Simulation summary

[EAM (force field)] CoPt2Cu2 [R3m, #160], -1.5% uniaxial strain parallel to [11-20]: V/N = 13 Å^3/atom
[MACE-MPA-0 (machine-learned potential)] Cs2Ba2Cl3Br3 [P-4m2, #115]: V/N = 47 Å^3/atom
[r2SCAN] Sc3GaAl2N6 [Amm2, #38]: V/N = 12 Å^3/atom
[MACE-MPA-0 (machine-learned potential)] SrPbRu2O6 [Imm2]: V/N = 13 Å^3/atom